DFT results

Formula & Space group & Case & Functional & Result \\
\hline
SrGeSe$_3$(001) surface & C2/m, #12 & 4.7 Å film & DFT (LDA) & conduction band minimum below the vacuum level 3.53 eV \\
Cu2SiSe3 & Cmc21 & - & DFT-HSE06 & calculated band gap 1.75 eV \\
WCl4 & C2/m & neutral Cl vacancy (site 2 of 3), 40-atom cell & MS-B86bl & total spin moment m$_s$ of the cell 1 μB; largest atomic spin magnetic moment 0.355 μB \\
Sr$_2$Ca$_2$In$_2$N(110) surface & I4$_1$/amd, #141 & 5.5 Å film & DFT-r2SCAN & average DOS within approximately ±0.2 eV of the Fermi level 0.774 states/eV per atom \\